DFT results

t-phase HfO2 (P42/nmc) with 3.12% Ni (cation-site basis) and 1.56% compensating O vacancies (O-site basis) (no applied stress, one SQS realization with cell contents Hf31NiO63) was studied in r2SCAN+rVV10 (remark: the tetragonal cell is distorted, and is tetragonal only on average), where its mean Bader charge on Ni atoms equals 1.30 e, its mean Bader charge on Hf atoms equals 2.73 e and its mean Bader charge on O atoms equals -1.37 e. the P21/c monoclinic phase of HfO2 with Ni dopants at 9.38% of cation sites and charge-neutralizing O vacancies at 4.69% of sites (no applied stress, one SQS realization with cell contents Hf29Ni3O61) was studied in r2SCAN+rVV10 (remark: an electronic state is unsure), where its mean Bader charge on Ni atoms equals 1.31 e, its mean Bader charge on Hf atoms equals 2.71 e and its mean Bader charge on O atoms equals -1.35 e. tetragonal (P42/nmc) Hf0.5Zr0.5O2 with Ni on 9.38% of the cation sites and compensating vacancies on 4.69% of the O sites (stress-free, one quasi-random Zr15Hf14Ni3O61 cell) was studied in r2SCAN+rVV10 (remark: the tetragonal cell is distorted, and is tetragonal only on average), where its mean Bader charge on Ni atoms equals 1.32 e, its mean Bader charge on Hf atoms equals 2.72 e, its mean Bader charge on Zr atoms equals 2.68 e and its mean Bader charge on O atoms equals -1.35 e. Within r2SCAN+rVV10, Ni-doped antipolar orthorhombic Pbca ZrO2 with 9.38% Ni on the cation sites and 4.69% charge-compensating O vacancies on the O sites (no applied stress, one SQS realization with cell contents Zr29Ni3O61) is found to have a mean Bader charge on Ni atoms of 1.31 e, a mean Bader charge on Zr atoms of 2.68 e and a mean Bader charge on O atoms of -1.34 e.